DFT results

When C on N's site next to O on N's site in BN [F-43m] (charge +1, spin 1/2, about C1 symmetry, nucleus: N with 4 B at 1.56 to 1.59 Å, 2.51 Å from the atom with the most spin) is calculated with PBEsol on HSE06 geometries, the isotropic ¹⁴N hyperfine coupling a is 3.35 MHz, the axial ¹⁴N hyperfine coupling b (A∥ = a + 2b) is 2.80 MHz, the quadrupole coupling eQVzz/h of ¹⁴N is 0.27 MHz and the net spin on the atom (in its Voronoi cell) is 0.045 electrons. We ran ωB97X-D3(BJ) on gaseous WHEt5⁺ (doublet, rearranged, cation of: pentaethylhydridotungsten) and found that its zero-point energy is 9.084 eV. When an O atom (bonded to 2 In and 1 Ga; 3.26 Å from the defect) (the higher in coupling of 2 such) at two interstitial H from a split H2 (charge 0; as one H on metal and a hydroxyl; the metals nearest to either H are In at 1.9 Å, In at 2.4 Å, Ga at 2.4 Å, In at 2.5 Å and In at 2.9 Å) in amorphous In-Ga mixed oxide with a molar In-to-Ga ratio of 3:1 is calculated with HSE06 on r2SCAN geometries (remark: such values missed their lab check; a learned potential made the glass), the quadrupole coupling C_Q of ¹⁷O is 5.71 MHz. When crystalline InAlP2 (P-4m2) with 6.8×10²⁰ cm⁻³ of Mg impurities at 6.25% Al-site occupancy (ordered alloy, periodically repeated neutral dopants, lattice constants fixed at the undoped r2SCAN values, no SOC) is calculated with HSE06 on r2SCAN geometries (remark: this method missed its lab check), the optical effective mass (undoped host with as many holes in rigid bands) is 0.637 m_e and the unscreened plasma energy (undoped host with as many holes in rigid bands) is 1.21 eV. When the reaction Ni(EtCp)2(g) → Ni(s) + 19/2 C(s) + 9/2 CH4(g) is calculated with r2SCAN+rVV10//rev-vdW-DF2 (remark: this method missed its lab check, putting depositions too far uphill), the electronic reaction energy is -5.61 eV, the reaction free energy with each gas at 1 bar (200 °C) is -7.66 eV, the reaction free energy with each gas at 1 bar (300 °C) is -8.03 eV and the reaction free energy with each gas at 1 bar (400 °C) is -8.39 eV. When SiCl4 adsorbed on silicon-terminated Mo3Si(110) after deposition of 8.9 at./nm² of silicon (surface cell area 1.35 nm²) is calculated with rev-vdW-DF2 (remark: this method missed its lab check on clean surfaces), the adsorption energy (negative if bound) is -0.49 eV and the change in adsorption energy from the clean surface (positive if weaker) is -0.05 eV. When an O atom (bonded to 4 In at 2.13 to 2.46 Å) in amorphous indium gallium zinc oxide with an atomic ratio of In:Ga:Zn = 10:1:1 (no defects, quench #7) is calculated with r2SCAN with semicore states (remark: such values missed their lab check; a learned potential made the glass), the quadrupole coupling C_Q of ¹⁷O is -3.82 MHz. When Ga2SeTe2 quintuple layer of α-In2Se3 type (Te-Ga-Te-Ga-Se from the top) (the polar form is the one with its fourfold metal below, in a form with both metals fourfold, on its own relaxed lattice) is calculated with DFT (PBEsol) (remark: not checked against measurements; rough, as the gap is nearly or fully closed; the gap closes away from the polar form, so it's sensitive to the k-mesh), the energy relative to the polar form is -27.93 meV per 5-atom cell. We ran r2SCAN meta-GGA on Hf_i diffusion in corundum (alumina) (path: the lowest for long-range travel along one line, charge +2) (remark: not checked against measurements) and found that its lowest principal value of the saddle's elastic dipole less the ground state's orientation average (positive if it expands the crystal) is -11.4 eV, its middle principal value of the saddle's elastic dipole less the ground state's orientation average (positive if it expands the crystal) is 1.7 eV and its highest principal value of the saddle's elastic dipole less the ground state's orientation average (positive if it expands the crystal) is 12.1 eV. When a ferroelectric Pca2_1 ZrO2(111) film sandwiched between Ru(0001) electrodes under short-circuit conditions (6 cation planes thick, hcp Ru strained to fit the film, abrupt single-domain model, polarization counted from cubic fluorite, polarized from bottom to top, with one O vacancy just above cation plane 4 from the bottom (by its place in the cubic fluorite), on a site that is threefold in the bulk, one per 46 Å², neutral cell) is calculated with LDA on r2SCAN+rVV10 geometries (remark: not checked against measurements; an energy is sensitive to spin), the vacancy formation energy (relative to O2 at 0 K, uncorrected) is 6.35 eV. We ran DD-r2SCAN on the Al–Si complex (Al_Ge–Si_Ge) in argutite (germanium dioxide) (ground-state configuration in each charge state) (remark: not checked against measurements) and found that its lowest principal value of the elastic dipole (positive if it expands the crystal) (charge -1, Fermi level at the valence band top) is -10.9 eV, its middle principal value of the elastic dipole (positive if it expands the crystal) (charge -1, Fermi level at the valence band top) is -8.0 eV and its highest principal value of the elastic dipole (positive if it expands the crystal) (charge -1, Fermi level at the valence band top) is -5.2 eV. When the second intermediate in the aqueous cleavage of the Zr-O bond of Zr(OSiH3)2(OH)-OSiH3 (a cluster model of a silicate of Zr) by HCl (3 further explicit waters, etchant at 1 mol/L, its parts already together, a path on which the metal first binds the new group; at this point: with the bond whole and a new group other than water on the metal) is calculated with ωB97M-V/SMD//B3LYP-D4, the Zr-O Wiberg bond order (bond to the leaving group) is 0.30, the intrinsic atomic orbital charge on the central Zr is 1.64 e, the intrinsic atomic orbital charge on the leaving O is -0.85 e and the Zr-Cl Wiberg bond order (new bond) is 0.58.